Simulation summary

Task: estimate the PBE0-D3(BJ) result for the gas-phase reaction W(vinyl)Cl5 → WCl5 + vinyl.
Answer: r(W-C), leaving ligand, reactant geometry 2.094 Å, sum of Wiberg-Mayer bond orders to the leaving ligand 0.87, inverse compliance constant of the breaking bond 177 N/m, net charge on the dissociating ligand in the undissociated reactant from Bader analysis -0.25 e and electronic dissociation energy to unrelaxed fragments 254 kJ mol⁻¹

Q: What does PBE0-D3(BJ) give for the gas-phase reaction W(CF3)F5 → WF5 + CF3?
A: The r(W-C), leaving ligand, reactant geometry is 2.218 Å, the sum of Wiberg-Mayer bond orders to the leaving ligand is 0.70, the inverse compliance constant of the breaking bond is 215 N/m, the net charge on the dissociating ligand in the undissociated reactant from Bader analysis is -0.32 e and the electronic dissociation energy to unrelaxed fragments is 226 kJ mol⁻¹.

Q: What does PBE0-D3(BJ) give for the gas-phase reaction W(CO)5(PEt3) → W(CO)4(PEt3) + CO?
A: The r(W-C), leaving ligand, reactant geometry is 2.034 Å, the sum of Wiberg-Mayer bond orders to the leaving ligand is 0.86, the inverse compliance constant of the breaking bond is 256 N/m, the net charge on the dissociating ligand in the undissociated reactant from Bader analysis is -0.32 e and the electronic dissociation energy to unrelaxed fragments is 234 kJ mol⁻¹.

Task: estimate the PBE0-D3(BJ) result for the gas-phase reaction W(CO)5(N2) → W(CO)4(N2) + CO.
Answer: r(W-C), leaving ligand, reactant geometry 2.045 Å, sum of Wiberg-Mayer bond orders to the leaving ligand 0.83, inverse compliance constant of the breaking bond 239 N/m, net charge on the dissociating ligand in the undissociated reactant from Bader analysis -0.27 e and electronic dissociation energy to unrelaxed fragments 220 kJ mol⁻¹

Task: estimate the PBE0-D3(BJ) result for the gas-phase reaction W(iPr)F5 → WF5 + iPr.
Answer: r(W-C), leaving ligand, reactant geometry 2.126 Å, sum of Wiberg-Mayer bond orders to the leaving ligand 0.85, inverse compliance constant of the breaking bond 196 N/m, net charge on the dissociating ligand in the undissociated reactant from Bader analysis -0.11 e and electronic dissociation energy to unrelaxed fragments 284 kJ mol⁻¹

Task: estimate the PBE0-D3(BJ) result for the gas-phase reaction W(O)Me4 → W(O)Me3 + Me.
Answer: r(W-C), leaving ligand, reactant geometry 2.170 Å, sum of Wiberg-Mayer bond orders to the leaving ligand 0.78, inverse compliance constant of the breaking bond 145 N/m, net charge on the dissociating ligand in the undissociated reactant from Bader analysis -0.36 e and electronic dissociation energy to unrelaxed fragments 304 kJ mol⁻¹